Simulation summary

At the DFT (LDA) level, the (10-11) surface of Mg2In3 in R-3m (d_slab = 11.5 Å) shows a WF of 3.95 eV.